Simulation summary

Calculations on interstitial B inside the layer in free-standing monolayer 1T-HfS2 with HSE06 hybrid DFT (remark: such sites, shapes and spins missed their lab check) yield a total spin moment, charge state +2 of 1 μB, a shortest B–S bond length, charge state +2 of 1.85 Å, a Bader charge of the B atom in charge state +2 of 1.11 e, a total spin moment, charge state +1 of 0.0 μB, a shortest B–S bond length, charge state +1 of 1.89 Å and a Bader charge of the B atom in charge state +1 of 0.68 e.

Calculations on the reaction Zr(CH3)2(Cp)* → Zr(CH3)2* + (Cp)* on Si-terminated ZrSi2(021) (axes c < a < b) with harmonic transition-state theory on r2SCAN+rVV10//rev-vdW-DF2 (remark: the same calculation in rev-vdW-DF2 missed its lab check on barriers; only an estimate, as no saddle converged) yield a lg(k_fwd/s⁻¹) at 200 °C of -10.2, a lg(k_fwd/s⁻¹) at 300 °C of -6.2, a lg(k_fwd/s⁻¹) at 400 °C of -3.3 and a 300 °C reverse rate constant per site at unit coverages, log10(k/s⁻¹) of 0.3.

With r2SCAN on r2SCAN+rVV10 geometries, we obtain for a surface Hf atom (bonded to 7 O, and to Si of the adsorbate; 3.3 Å below the adsorbate-free surface's top heavy atom) beside intact adsorbed SiH2 on amorphous HfO2 bearing 6.7 OH groups per square nanometer (0.84 nm⁻² coverage) (remark: one small patch, and a learned potential made the glass; at best metastable, as a reacted form is lower; a bond of the surface opens) a ground-state partial charge on Hf from Bader analysis of 2.44 e and a Bader atomic charge q(Hf) in the core-hole final state, hole charge counted of 2.38 e.

With r2SCAN ΔSCF on r2SCAN+rVV10 geometries, we obtain for a Ta atom (bonded to 5 Cl, and to F of the surface) of intact adsorbed TaCl5 on α-cristobalite SiO2(101) surface with 4.9 F atoms per nm² (0.61 nm⁻² coverage) (remark: its lab check passed, but had no case like this; its calibration, in a metal, may not carry over; less sure for a transition metal in a compound) a Ta 4f7/2 core-level binding energy (CLBE, from the surface's pre-adsorption vacuum level, aligned to one measured peak) of 33.32 eV.

Calculations on a C atom (in C2H5Zn; bonded to 2 H, C and Zn) of the adsorbed product of the step O-H* + ZnEt2 → O-ZnEt* + C2H6 on Si0.5Ge0.5(100), with OH on each dimer's Si and H on its Ge, on alternate sides of the row (coverage 0.82 per nm²) with HSE06 ΔSCF on r2SCAN+rVV10 geometries (remark: not checked against measurements; one random arrangement of the alloy; the product may have lower forms) yield a C 1s chemical shift relative to C bonded to 2 H, C and Zn in gas-phase Zn(C2H5)2 of -0.53 eV.

With HSE06 hybrid DFT, we obtain for Gd-doped polar orthorhombic Hf0.75Zr0.25O2 (Pca2₁) with Gd on 12.5% of cation sites and charge-compensating vacancies on 3.12% of O sites (zero external stress, one Hf21Zr7Gd4O62 SQS supercell, one domain, index 1 for the long axis and 3 for the polar axis, pointing along P relative to fluorite) (remark: not checked against measurements) a d33 of -0.7 pm/V, a d31 of -0.1 pm/V, a d32 of -2.4 pm/V, a d15 of 1.7 pm/V, a d24 of 7.7 pm/V and a d33,f (clamped film, along c) of -1.56 pm/V.

Calculations on the Co_La defect in hexagonal lanthana (charge +2, spin 3, about Cs symmetry, nucleus: La with 7 O at 2.32 to 2.69 Å, 5.98 Å from the atom with the most spin) with DD-PBE0 on HSE06 geometries (remark: hardly checked against measurements for such a metal; a lower, rearranged state exists; the isotropic part lacks core polarization) yield an A_iso(¹³⁹La) of -0.43 MHz and an anisotropic HF constant b of ¹³⁹La (defined by A∥ = a + 2b) of 4.77 MHz.

With HSE06 hybrid DFT, we obtain for the Pt_Si-C_i complex in diamond cubic silicon (total magnetic moment 1 μB for q = +1 and 0 μB for q = 0, metastable configuration at q = +1) (remark: the same atoms are lower as another defect; the spin is unsure; such barriers missed their lab check, and real ones can be far lower) an electron capture barrier from Marcus theory (initial charge state +1) of 1.96 eV and an Eb (Marcus), hole capture, q = 0 of 0.00 eV.

Calculations on an O atom (bonded to 2 Ga and 1 Zn; 2.80 Å from the defect) at an O vacancy holding two H (charge 0; as two H on metals; the missing O was bonded to 2 Ga and 1 Zn; nearest metals Ga at 1.7 Å, Ga at 2.0 Å, Zn at 2.4 Å, Zn at 3.0 Å and Zn at 3.3 Å) in non-crystalline Ga-Zn oxide of metal composition Ga:Zn = 1:1 with HSE06 on r2SCAN geometries (remark: such values missed their lab check; a learned potential made the glass) yield a ¹⁷O quadrupole coupling constant (C_Q) of 5.46 MHz.

With r2SCAN+rVV10, we obtain for the band of the symmetric Mo-F stretch of F bonded to three Mo (one mode per cell) at the reacting site before the step F* + SiMe3* → SiMe3F (earlier: SiMe3F dissociates at its bond to F) on clean Mo(110) (slab model with a cell area of 1.1 nm²) (remark: not checked against measurements) an IIR per cell (E ⊥ surface) of 1.7 km/mol.

Calculations on an ordered monolayer of the sulfonic acid C6H6O3S (R-SO3H → RSO3* + ½ H2, R = phenyl) on clean Ir(111) (molecular coverage 3.93 nm⁻², 2 per periodic cell) with BEEF-vdW on rev-vdW-DF2 geometries (remark: not checked against measurements) yield a surface work function prior to functionalisation of 5.71 eV.

With r2SCAN meta-GGA, we obtain for an O atom (bonded to 3 In and 1 Ga; 3.11 Å from the defect) at an O vacancy holding one H (charge +1; as H on metal; the missing O was bonded to 1 In, 1 Ga and 1 Zn; nearest metals In at 1.7 Å, Zn at 2.1 Å, Ga at 2.4 Å, In at 3.2 Å and In at 3.4 Å) in amorphous In-Ga-Zn oxide (In:Ga:Zn = 2:3:1) (remark: not checked against measurements; a learned potential made the glass; includes a lasting rearrangement of the glass; without the cell's charged background, about 0.2 eV higher per unit of positive charge; with the core hole its sign may differ) an O 1s binding energy shift in the initial-state approximation, relative to the O mean in the pristine film of 1.07 eV and an initial-state O 1s core-level binding energy shift relative to the same atom in the defect-free structure of 0.09 eV.

Calculations on the reaction B-C + HBr → B-Br + H-C of one molecule with one B-C bond in amorphous Si28B24N54C8H10 cell representing SiBCN with 8 at.% H (minimum over the sampled bonds of this type) with rev-vdW-DF2 on r2SCAN+rVV10 geometries (remark: the same calculation in r2SCAN+rVV10 missed its lab check on reaction energies; the glass is a bond-switching model; this glass's gap and easiest reactions may be those of defects) yield a reaction energy relative to the gas-phase molecule and the pristine glass (negative = exothermic) of -1.22 eV.

Calculations on indium diffusion by exchange with a vacancy in WC (tungsten carbide) (No. 187) (at a C lattice site with a paired C vacancy, rich limits bounded by the pure elements or by spontaneously forming vacancies, no competing compounds included) with optB86b-vdW on r2SCAN geometries (remark: the same calculation in r2SCAN missed its lab check; an upper bound; diffusion in real samples may be far faster) yield an activation energy of diffusion with equilibrium vacancies, W-rich of 4.78 eV and an activation energy of diffusion with equilibrium vacancies, C-rich of 5.28 eV.

Calculations on the Fe_i defect in germanium-I (at the measured lattice, charge +1, spin 3/2, about C3v symmetry, nucleus: Ge with 4 Ge at 2.44 to 2.45 Å, 4.75 Å from the atom with the most spin, mean of 3 alike) with DD-PBE0 on HSE06 geometries yield a spin-up minus spin-down electron count in the atom's Voronoi cell of 0.008 electrons.

With PBEsol on HSE06 geometries, we obtain for the Cl_C-Ti_Si complex in 4H-silicon carbide (4H polytype, charge 0, spin 1/2, on the quasi-cubic site of C and the quasi-cubic site of Si, about Cs symmetry, nucleus: Ti with 4 C at 1.96 to 2.39 Å, 1 Cl at 2.41 Å and 1 Si at 2.64 Å, part of the defect and with the most spin) (remark: transition-metal guests' couplings missed their lab check; the ground state is unsure; the orbital term is left out, and may be large) an A_dip(⁴⁷Ti) (A∥ = A_iso + 2A_dip) of 8.94 MHz.

With CCSD(T)//ωB97X-D3(BJ), we obtain for the gas-phase dissociative ionization e⁻ + HfCl4(CO) → HfCl4 + CO⁺ + 2 e⁻ (remark: not checked against measurements) a reaction threshold energy from thermochemistry at 0 K of 14.22 eV.

With r2SCAN-D4/SMD//B3LYP-D4, we obtain for the aqueous cleavage of the Si-Ge bond of Si(SiH3)2(OH)-GeH3 (a cluster model of SiGe) by F⁻ (3 further explicit waters, etchant at 1 mol/L, associative path) (remark: this method missed its lab check; no saddle was found, so a constrained structure stands in for it) a free energy of the second transition state (Si–Ge bond breaking) relative to the isolated reactants at 25 °C of 25.5 kJ/mol.

Calculations on ZrCp(NMe2)3 adsorbed on hydroxylated monoclinic ZrO2(-111), with 4.5 bridging OH per nm² (molecular adsorption, coverage 0.75 nm⁻²) with RPBE-D3//r2SCAN+rVV10 (remark: not checked against measurements; partly dissociated, with a bond stretched by over 18%; a bond of the surface opens) yield a binding energy to the surface (negative if bound) of -1.54 eV.

With PBEsol on r2SCAN geometries, we obtain for solute Sc atoms in Nb4N3 (No. 139) (chemical potentials bounded by the elemental phases or spontaneous vacancy formation, competing compounds not considered) (remark: the same calculation in r2SCAN missed its lab check) an activation energy for Nb-vacancy-mediated diffusion at equilibrium under Nb-rich conditions, referenced to the most stable site of 5.90 eV and an activation energy for Nb-vacancy-mediated diffusion at equilibrium under N-rich conditions, referenced to the most stable site of 3.87 eV.

With HSE06 hybrid DFT, we obtain for the Os_Ga defect in beta-gallium(III) oxide (charge +2, spin 3/2, on the Ga site with 6 O at a mean 2.00 Å, about Cs symmetry, nucleus: Ga with 4 O at 1.81 to 1.93 Å, 3.47 Å from the atom with the most spin, mean of 2 alike) (remark: the isotropic part lacks core polarization) a principal value of A(⁶⁹Ga) closest to zero of 6.34 MHz, a middle principal value of A(⁶⁹Ga) by magnitude of 6.38 MHz and a ⁶⁹Ga A-tensor eigenvalue of largest magnitude of 9.21 MHz.

Calculations on [As(C3H3O4)2(OH)4]⁻ in aqueous solution (octahedral, singlet, ligand bound by 2 carboxyl O, protonated at carboxyl O ×2; ligand, in any protonation state: malonate) with ωB97M-V/SMD//B3LYP-D4 with no outer waters yield an As partial atomic charge (IAO) of 2.09 e, a mean intrinsic atomic orbital charge per malonate ligand of -0.59 e, an average OH ligand charge (IAO) of -0.48 e and a max q_IAO(H) of 0.436 e.

Calculations on an O atom (neighbours Zn at 1.91 Å (which has 4 O), In at 2.11 Å (5 O), In at 2.19 Å (6 O)) in amorphous In-Ga-Zn oxide (In:Ga:Zn = 1:4:1) (defect-free, quenched sample 4, 1 eV broadening, energy scale calibrated to ZnO's measured peak) with r2SCAN with half a core hole (remark: such values missed their lab check; a learned potential made the glass) yield an O K-edge absorption threshold (taken at a cross-section of 0.25 Mb) of 531.28 eV, a center of gravity of the O K-edge absorption from 528 to 548 eV of 538.26 eV, an O K-edge XAS peak position (1st of 4 peaks) of 533.5 eV, an E_peak (O K-edge XAS, 2nd of 4 peaks) of 536.5 eV, an O K-edge absorption peak energy (3rd of 4 peaks) of 539.7 eV and an O K-edge XAS peak position (4th of 4 peaks) of 544.7 eV.

Calculations on aqueous [Sn(HSO4)(H2O)4]⁺ (roughly square pyramidal, singlet, ligand bound by 1 sulfuryl O, protonated at sulfuryl O; ligand, in any protonation state: sulfate) with B3LYP-D4/C-PCM with no outer waters yield a highest harmonic frequency of 3828 cm⁻¹.

With LAK on r2SCAN geometries, we obtain for Zn2SnO4 (P4122) doped to 1.5×10²¹ cm⁻³ with Hf on the Sn sublattice (12.5% of sites) (periodically repeated neutral dopants, lattice constants fixed at the undoped r2SCAN values, no SOC) (remark: not checked against measurements) a host-band free-carrier count per dopant of 0.00.

With optB88-vdW//rev-vdW-DF2, we obtain for cyclo[CH(SiI2)CHCHCHCH]* ⟶ cyclo[CH(SiI)CHCHCHCH]* + I* on Mo5Si3(110) with Si termination (remark: not checked against measurements; a bond is so stretched that an adsorbate may be little more than its pieces) a reaction energy for separately adsorbed reactants and products of -0.58 eV.

With ωB97X-D3(BJ), we obtain for the gas-phase protonolysis TS for BCl3 + HBr → BBrCl2 + HCl (on the singlet potential energy surface) a length of the forming H–Cl bond of 1.56 Å and a Mayer bond order of the developing hydrogen–chlorine bond of 0.45.

Calculations on CH3CC* → CH2CC* + H* on Al/Ru-terminated RuAl(110) with rev-vdW-DF2 (remark: this method missed its lab check) yield an Ea from the adsorbed reactant of 0.76 eV.

With HSE06 on r2SCAN geometries, we obtain for an O atom (bonded to 1 In and 2 Ga; 3.04 Å from the defect) at interstitial H (charge -1; as H on metal; nearest metals Ga at 1.7 Å, In at 2.1 Å, Zn at 3.5 Å, Ga at 3.6 Å and Ga at 3.8 Å) in amorphous mixed oxide of indium, gallium and zinc in the atomic proportions 1:2:1 (remark: such values missed their lab check; a learned potential made the glass; usually not the lowest form at this charge; includes a lasting rearrangement of the glass) a ¹⁷O quadrupole coupling constant (C_Q) of -3.72 MHz.

Calculations on the He_i defect in TiSi2 (titanium disilicide) (No. 63) (in equilibrium with helium at 1 bar, assuming no compound precipitates) with RPBE on rescaled r2SCAN geometries (remark: not checked against measurements) yield a log10 of the equilibrium concentration of dissolved He in atoms per host atom at 100 °C of -61.9, a log10 of the equilibrium concentration of dissolved He in atoms per host atom at 400 °C of -37.5 and a log10 of the equilibrium concentration of dissolved He in atoms per host atom at 800 °C of -26.1.

With PBEsol + defect scattering theory, we obtain for O at a vacancy of Os near Os on Al's site in Os2Al3 (No. 139) (replacing one 4e Al atom) (remark: not checked against measurements; spin-orbit coupling would change it) an average residual resistivity per at.% over crystal directions, dilute limit of 77.7 μΩ cm per at.%.

With r2SCAN meta-GGA, we obtain for a Ga atom (bonded to 4 O; 3.12 Å from the defect) at interstitial H (charge -1; as H on metal; nearest metals Zn at 1.7 Å, Zn at 1.8 Å, Ga at 3.1 Å, Zn at 3.1 Å and Ga at 3.2 Å) in amorphous mixed oxide of indium, gallium and zinc in the atomic proportions 3:2:1 (remark: such values missed their lab check; a learned potential made the glass; usually not the lowest form at this charge; the sign means little, as η is near 1) a gallium-71 quadrupolar coupling C_Q of -15.8 MHz and a η (EFG) of 0.98.